Computed values

At the r²SCAN+rVV10 level, Ti$_2$Pt$_3$Zn in C2/m (remark: doubtful: it includes the strain energy of another functional's geometry) shows a formation energy of -0.92 eV atom⁻¹.
At the r2SCAN meta-GGA level, Sr$_4$HgPb$_2$ in R$\bar{3}$m (remark: doubtful) shows an electron effective mass of 0.40 m_0.
According to MGGAC, neutral antisite Tc on the Cl sublattice in CoTcCl$_6$ in P$\bar{3}$1m (cell size N$_{atoms}$ = 24) (remark: doubtful) has a net magnetic moment of the simulation cell (spin only) of 8.005 μ_B.
At the BLYP level, substitutional Nb on the Zr site (14-fold site) in Zr$_6$Ru$_5$Pd in C2/m (1-in-12 replacement) shows a density of states within about 0.4 eV of the Fermi energy of 0.625 states/eV per atom.
According to rVV10, Se substituting for S in KInS in Cmcm (1 in 12) (remark: doubtful: it includes the strain energy of another functional's geometry) has an energy of substitution of 0.37 eV.
At the HSE06 hybrid DFT level, the (100) surface of K2NaTiOF5 in I4mm (5.9 Å film) shows a computed smallest direct gap of 6.435 eV.
According to PET-OMAD-S (machine-learned potential), substitutional Pb on the As site in Ba$_2$As in I4/mmm (1-in-10 replacement) has an energy of substitution of 1.31 eV.
According to DFT (PBEsol), Zr$_4$BTe$_4$ in C2/m has an average volume per atom of 23.4 Å3/atom.
At the DFT (PBEsol) level, ZrMoWO8 in Cc shows an orientationally averaged effective hole mass (harmonic average) of 2.622 m_0, a median energy of optical transitions of 6.439 eV and an excess enthalpy over a mechanical mixture of C2/c ZrMo$_2$O$_8$ and C2/c ZrW$_2$O$_8$ of 4.011 meV atom⁻¹.
According to DFT (PBEsol), the (110) surface of MgY2Sc in P4/mmm (9.9 Å film) has a work function of 3.10 eV.
At the HSE06 hybrid DFT level, a CdZn$_2$STe$_2$(010) slab in Imm2 (film 12.8 angstroms in thickness) shows a mean nearest-neighbour (NN) spacing of 2.532 Å, a film thickness measured between the outermost atomic centers of 11.34 Å and a shortest interatomic contact of 2.356 Å.
According to HSE06 hybrid DFT, LiSr$_4$Bi$_3$O$_{12}$ in Im$\bar{3}$m has a computed E$_g$ of 2.22 eV.